(Al, Ti)-codoped Hf0.5Zr0.5O2 in the antipolar Pbca structure (6.25% and 3.12% cation substitution, respectively, with compensating vacancies at 1.56% of O sites) (stress-free, one quasi-random Zr15Hf14Al2TiO63 cell) was studied in HSE06 on r²SCAN+rVV10 geometries (remark: not checked against measurements), where its highest filled level relative to the polar Pca21 phase's (aligned at the anions) equals -0.02 eV and its lowest empty level relative to the polar Pca21 phase's (aligned at the anions) equals -0.35 eV.
(Sc,W)-codoped HfO2 in the non-polar Pbcn phase, with Sc on 12.5% and W on 6.25% of cation sites (stress-free, one quasi-random Hf26Sc4W2O64 cell) was studied in HSE06 on r²SCAN+rVV10 geometries (remark: not checked against measurements), where its highest filled level relative to the polar Pca21 phase's (aligned at the anions) equals -0.31 eV and its lowest empty level relative to the polar Pca21 phase's (aligned at the anions) equals 0.27 eV.
monoclinic (P21/c) Hf0.75Zr0.25O2 with Y on 12.5% of the cation sites and compensating vacancies on 3.12% of the O sites (stress-free, one quasi-random Hf21Zr7Y4O62 cell) was studied in HSE06 on r²SCAN+rVV10 geometries (remark: not checked against measurements), where its highest filled level relative to the polar Pca21 phase's (aligned at the anions) equals -0.02 eV and its lowest empty level relative to the polar Pca21 phase's (aligned at the anions) equals -0.27 eV.
monoclinic (P21/c) ZrO2 with Al on 12.5% of the cation sites and compensating vacancies on 3.12% of the O sites, with the dopants clustered on neighbouring sites (stress-free, Zr28Al4O62 cell) was studied in HSE06 on r²SCAN+rVV10 geometries (remark: not checked against measurements), where its highest filled level relative to the polar Pca21 phase's (aligned at the anions) equals 0.06 eV and its lowest empty level relative to the polar Pca21 phase's (aligned at the anions) equals 0.09 eV.
Within HSE06 on r²SCAN+rVV10 geometries, non-polar orthorhombic (Pbcn) Hf0.75Zr0.25O2 with La on 6.25% of the cation sites and compensating vacancies on 1.56% of the O sites (stress-free, one quasi-random Hf23Zr7La2O63 cell) (remark: not checked against measurements) is found to have a highest filled level relative to the polar Pca21 phase's (aligned at the anions) of -0.19 eV and a lowest empty level relative to the polar Pca21 phase's (aligned at the anions) of -0.35 eV.
antipolar orthorhombic Hf0.5Zr0.5O2 (Pbca) with 3.12% of the cations replaced by Y and 1.56% of the anions by H (stress-free, one quasi-random Zr16Hf15YO63H cell) was studied in HSE06 on r²SCAN+rVV10 geometries (remark: not checked against measurements), where its highest filled level relative to the polar Pca21 phase's (aligned at the anions) equals -0.11 eV and its lowest empty level relative to the polar Pca21 phase's (aligned at the anions) equals -0.19 eV.
Ge/Ti co-substituted Hf0.5Zr0.5O2 (monoclinic, P21/c) with cation fractions of 3.12% and 3.12%, respectively (stress-free, one quasi-random Hf15Zr15GeTiO64 cell) was studied in HSE06 on r²SCAN+rVV10 geometries (remark: not checked against measurements), where its highest filled level relative to the polar Pca21 phase's (aligned at the anions) equals 0.06 eV and its lowest empty level relative to the polar Pca21 phase's (aligned at the anions) equals 0.08 eV.
Mg/Nb co-substituted ZrO2 (monoclinic, P21/c) with cation fractions of 3.12% and 6.25%, respectively (stress-free, one quasi-random Zr29Nb2MgO64 cell) was studied in HSE06 on r²SCAN+rVV10 geometries (remark: not checked against measurements), where its highest filled level relative to the polar Pca21 phase's (aligned at the anions) equals -0.02 eV and its lowest empty level relative to the polar Pca21 phase's (aligned at the anions) equals -0.09 eV.